Crystal & System & Theory & Remark & S–H separation at the saddle point for the bond that breaks [Å] & Lower bound on the magnitude of the imaginary vibrational frequency at the transition state [cm-1] \\
\hline
clean W(110) surface & reaction OctSH → C8H17S* + H* (OctSH = 1-octanethiol), 1.48 nm² cell & r2SCAN+rVV10 & crowded by its periodic images & 1.43 & 72 \\